DFT results

MgIn2Ga in I-4m2
functional: GGA-PBEsol
electronic DOS in a window of about ±0.2 eV centered on the Fermi energy: 0.382 states/eV per atom
average v_F: 12.55 10⁵ m/s

In₃Se in I4/mmm, No. 139
functional: GGA-PBEsol
electronic DOS in a window of about ±0.2 eV centered on the Fermi energy: 0.338 states/eV per atom
E − E(Imm2): 54.11 meV per atom

Zr2WSi2 in P4/mbm
functional: LDA+SOC
electronic DOS in a window of about ±0.2 eV centered on the Fermi energy: 0.291 states/eV per atom

In₃Pt₂ in P3̄m1, No. 164, -4.5% strain along the [0001] axis, no transverse cell relaxation
functional: vdW-DF-cx
electronic DOS in a window of about ±0.2 eV centered on the Fermi energy: 0.234 states/eV per atom
energy relative to the unstrained structure: 29.23 meV per atom
tension-positive uniaxial stress: -11.42 GPa

NiBa₂P₂ in I4/mmm, No. 139, under 1 GPa pressure
functional: GGA-PBEsol
remark: doubtful: the average over energy may be far from the value at the Fermi level itself, and can even change the other way
electronic DOS in a window of about ±0.2 eV centered on the Fermi energy: 0.894 states/eV per atom

CuClI in P1̄, No. 2, -0.75% strain applied along the [100] axis
functional: OFR2
electronic DOS in a window of about ±0.2 eV centered on the Fermi energy: 0.589 states/eV per atom

Mo₂Ti₂C₃ in R3̄m, No. 166
functional: HSE06 hybrid DFT
electronic DOS in a window of about ±0.2 eV centered on the Fermi energy: 0.442 states/eV per atom

PdIrLa in Imma, No. 74, +1.5% equibiaxial strain in (001)
functional: HSE06 hybrid DFT
electronic DOS in a window of about ±0.2 eV centered on the Fermi energy: 0.462 states/eV per atom
energy relative to the unstrained structure: 3.348 meV per atom
mean in-plane stress σ_∥ (positive = tensile): 1.799 GPa

NbScP₂ in P4/mmm, No. 123
functional: TPSS
electronic DOS in a window of about ±0.2 eV centered on the Fermi energy: 0.541 states/eV per atom
average v_F: 6.014 10⁵ m/s

Ni₅GeSi in P4/mmm, No. 123, +2% equibiaxial strain in (110)
functional: vdW-DF3-opt2
electronic DOS in a window of about ±0.2 eV centered on the Fermi energy: 0.267 states/eV per atom

RuCrAs2 in Pmc21, on the lattice of RuCrP2
functional: vdW-DF-C09
electronic DOS in a window of about ±0.2 eV centered on the Fermi energy: 0.838 states/eV per atom

Ca2In3Cu2 in C2/m, on the lattice of Ca2Mg3Cu2
functional: GGA-PBEsol
electronic DOS in a window of about ±0.2 eV centered on the Fermi energy: 0.499 states/eV per atom

ReSnTe₄ in C2/m, No. 12
functional: r2SCAN+rVV10
electronic DOS in a window of about ±0.2 eV centered on the Fermi energy: 0.489 states/eV per atom
near-E_F spin polarization: 11.71 %
max. atomic spin moment m_s: 1.399 Bohr magnetons

Al₅Ru₃Ti in Imm2, No. 44, under 2.5 GPa pressure
functional: DFT-LDA
electronic DOS in a window of about ±0.2 eV centered on the Fermi energy: 0.437 states/eV per atom

In₂ZnPdIr₂Zr₃ in Amm2, No. 38
functional: GGA-PBEsol
electronic DOS in a window of about ±0.2 eV centered on the Fermi energy: 0.571 states/eV per atom

NbAg2 in P6/mmm, +1.12% shear strain between [0001] and [1-100]
functional: optPBE-vdW
electronic DOS in a window of about ±0.2 eV centered on the Fermi energy: 0.352 states/eV per atom
average v_F: 4.456 10⁵ m/s
energy relative to the unstrained structure: 0.231 meV per atom
shear stress: 0.373 GPa